## Ga4AlN3P2 [C2]
PBEsol+D3 results
directionally averaged hole effective mass (harmonic mean): 0.337 m_e

## Ga2SnI6 [R3]
LDA results
directionally averaged hole effective mass (harmonic mean): 1.294 m_e

## HfSHBr [R3m], sheet, 1-layer
MS1 results
directionally averaged hole effective mass (harmonic mean): 0.593 m_e

## Cs2PoAt6 [Fm-3m]
PBEsol results
remark: doubtful
directionally averaged hole effective mass (harmonic mean): 0.618 m_e

## Cs2N3Br [P4/mbm]
TASK results
remark: doubtful
directionally averaged hole effective mass (harmonic mean): 4.291 m_e

## Nb2O5 [C2/m]
HLE17 results
remark: doubtful: a label or description may not fit the structure that was computed
directionally averaged hole effective mass (harmonic mean): 1.366 m_e

## MgAs2 [Pna21]
HSE06 results
directionally averaged hole effective mass (harmonic mean): 0.821 m_e

## ZrSSe [Pmn21]
r²SCAN+D3(BJ) results
directionally averaged hole effective mass (harmonic mean): 0.341 m_e

## SnC5Si2 [I-4]
PBEsol results
directionally averaged hole effective mass (harmonic mean): 0.442 m_e
shear modulus (VRH average): 172.2 GPa
modulus of elasticity (Hill average): 411.2 GPa
elastic tensor component C11: 386.0 GPa
elastic tensor component C12: 136.1 GPa
elastic tensor component C13: 144.0 GPa

## Cu3AgCd2I8 [C2]
HSE06 results
directionally averaged hole effective mass (harmonic mean): 0.633 m_e
enthalpy of mixing ΔH_mix from the I-42m end members Ag2CdI4 and Cu2CdI4: 2.331 meV/atom

## Mg2HfGeO6 [R3]
PBEsol results
remark: doubtful
directionally averaged hole effective mass (harmonic mean): 1.676 m_e

## Ag2SiTe3 [Cmc21]
r2SCAN results
directionally averaged hole effective mass (harmonic mean): 0.514 m_e

## MgPb2Sn2Se5 [Imm2]
BLYP results
remark: doubtful: the gap is so narrow that the bands may be inverted
directionally averaged hole effective mass (harmonic mean): 0.209 m_e

## SrMgZn2F8 [Cmmm]
WC results
remark: doubtful
directionally averaged hole effective mass (harmonic mean): 2.277 m_e

## RbNaCdSe2 [Cccm]
PBEsol results
directionally averaged hole effective mass (harmonic mean): 0.486 m_e
shear modulus (VRH average): 7.36 GPa
modulus of elasticity (Hill average): 19.47 GPa
max. Γ phonon freq. (computed cell): 228.2 cm-1
Hill-averaged Poisson ratio: 0.323
v_L (polycrystal): 2.558 km/s

## Ba4Sr3MgSi4 [Pm]
r2SCAN results
directionally averaged hole effective mass (harmonic mean): 1.153 m_e
shear modulus (VRH average): 16.36 GPa
modulus of elasticity (Hill average): 41.53 GPa
enthalpy of mixing ΔH_mix from the Pnma end members BaSrSi and BaMgSi: 19.45 meV/atom
Hill-averaged Poisson ratio: 0.269
v_L (polycrystal): 3.670 km/s